Calculated properties

Formula  Symmetry  Method  Result
La4PdN  C2/c  r2SCAN meta-GGA  colour parameter L* 78; CIELAB red-green coordinate a* -2; b* 12; C* (CIELAB color) 12
NbNi4Ir  F-43m  r2SCAN meta-GGA  elastic constant C11 435 GPa; elastic constant C12 175 GPa; elastic constant C44 137 GPa